r²SCAN+U gives SrCo2(PO4)2 [P-1] a mean Bader charge (Sr) of 1.71 e, a mean Bader charge (Co) of 1.43 e, a mean Bader charge (P) of 3.87 e and a mean Bader charge (O) of -1.54 e.